Calculated properties

Compound, Method, Remark, Result
"P4/mmm FeNi(001) on Fm-3m TiC(100), fit 2", r²SCAN+rVV10, -, ideal work of separation (W_sep) 3.39 J/m²; shortest interatomic distance across the interface 2.13 Å; contact potential difference 0.415 eV
Ti3Al(0001)/BaMg2P2(0001) junction, r²SCAN+rVV10, this method failed a lab check: work of separation, ideal work of separation (W_sep) 1.69 J/m²